Formula	Theory	Remark	Result
Mo-substitutional Ga in freestanding ML 2H-MoS2	dielectric-dependent range-separated hybrid r²SCAN	-	most stable charge with Fermi level in mid gap 0.00 e; highest stable charge 1 e; lowest stable charge -2 e
W-substitutional In in freestanding ML 2H-WSe2	HSE06	a charge is only barely stable	most stable charge with Fermi level in mid gap 0.00 e; highest stable charge 1 e; lowest stable charge -2 e
P on S's site beside a vacancy of S across the layer in free-standing monolayer 2H-WS2	r²SCAN+rVV10	-	most stable charge with Fermi level in mid gap -1 e